Calculated properties

monoclinic ZrO2 (space group P21/c), Ge on Zr's site next to Ge on Zr's site, charge -1, spin 1/2, about C1 symmetry, nucleus: Zr with 7 O at 2.05 to 2.27 Å, 3.64 Å from the atom with the most spin / DD-PBE0 on HSE06 geometries (remark: this charge is never the stable one) / quadrupole interaction constant eQV_zz/h for zirconium-91: -20.3 MHz / net spin within the atom's Voronoi cell: 0.009 electrons
HfZrO4 (space group Pc), La on Zr's site next to La on Zr's site, polar orthorhombic phase, Hf and Zr in alternate (001) planes, charge -1, spin 1/2, about C1 symmetry, nucleus: Zr with 7 O at 2.02 to 2.28 Å, 2.12 Å from the atom with the most spin / PBEsol on HSE06 geometries (remark: this charge is never the stable one) / quadrupole interaction constant eQV_zz/h for zirconium-91: 40.2 MHz / net spin within the atom's Voronoi cell: -0.009 electrons